Computed values

Calculations on Mg31ZnO32 (P4/mmm) with DFT (r2SCAN) yield a calculated electronic band gap of 3.67 eV.
With DFT (r2SCAN), we obtain for RhAsTe (P2_13) a heat of formation of -0.55 eV atom⁻¹.
With r²SCAN+rVV10, we obtain for HgGa2Se2 (R-3m) a heat of formation of -0.49 eV atom⁻¹.
Calculations on WPt2 (Immm) with DFT (r2SCAN) yield a magnetization M of 0.00 Bohr magnetons per atom.